DFT results

IrPdCuGa (F-43m) by r2SCAN => electronic density of states near the Fermi level (within about 0.2 eV) 0.340 states/eV per atom, mean Fermi speed 5.830 10⁵ m/s, direction-averaged Drude plasma frequency 5.384 eV, direction-averaged ρλ 13.39 10⁻¹⁶ Ω m²
BaCaMg (I4mm) by PBEsol => electronic density of states near the Fermi level (within about 0.2 eV) 1.067 states/eV per atom, mean Fermi speed 3.246 10⁵ m/s, modulus of rigidity (Hill average) 10.30 GPa, Young's modulus (Voigt–Reuss–Hill average) 25.74 GPa, elastic tensor component C11 25.19 GPa, elastic tensor component C12 11.01 GPa
MoNbPtRu (Pmmm, orthorhombic) by r2SCAN+SOC => electronic density of states near the Fermi level (within about 0.2 eV) 0.709 states/eV per atom, mean Fermi speed 5.868 10⁵ m/s
F₅Fr₂Zn (P4/mmm, tetragonal), uniaxial strain ∥ [110]: +2% by r2SCAN (remark: doubtful: the average over energy may be far from the value at the Fermi level itself, and can even change the other way) => electronic density of states near the Fermi level (within about 0.2 eV) 0.882 states/eV per atom
CaCoCu₂ (R3m, rhombohedral) by PBEsol => electronic density of states near the Fermi level (within about 0.2 eV) 0.893 states/eV per atom, mean Fermi speed 2.486 10⁵ m/s, spin polarisation of the electronic states near the Fermi level -55.22 %, modulus of rigidity (Hill average) 35.38 GPa, Young's modulus (Voigt–Reuss–Hill average) 91.18 GPa, elastic tensor component C11 192.3 GPa
hafnium indium carbide MAX phase by vdW-DF-cx => electronic density of states near the Fermi level (within about 0.2 eV) 0.251 states/eV per atom
CuSb (P6₃/mmc, hexagonal) by vdW-DF3-opt2 => electronic density of states near the Fermi level (within about 0.2 eV) 0.427 states/eV per atom, mean Fermi speed 7.966 10⁵ m/s
CaF2-type Ga₂Pt, uniaxial strain ∥ [001]: +1% by HSE06 => electronic density of states near the Fermi level (within about 0.2 eV) 0.318 states/eV per atom, mean Fermi speed 12.72 10⁵ m/s, energy relative to the unstrained structure 0.407 meV/atom, uniaxial stress (+ tensile, − compressive) 0.585 GPa
Ag₃BaSc₂ (P4/mmm, tetragonal), same cell size and shape as BaY₂Ag₃ by r2SCAN+SOC => electronic density of states near the Fermi level (within about 0.2 eV) 0.822 states/eV per atom
Pt₂Ta (Immm, orthorhombic) by HSE06 => electronic density of states near the Fermi level (within about 0.2 eV) 0.420 states/eV per atom, mean Fermi speed 7.435 10⁵ m/s
CuNb2Sb3 (P-4m2), +1.5% uniaxial strain along [001] by vdW-DF2 => electronic density of states near the Fermi level (within about 0.2 eV) 0.720 states/eV per atom, energy relative to the unstrained structure 2.054 meV/atom, uniaxial stress (+ tensile, − compressive) 1.907 GPa
YNb2Al4 (I4/mmm) by LDA (VWN) => electronic density of states near the Fermi level (within about 0.2 eV) 0.568 states/eV per atom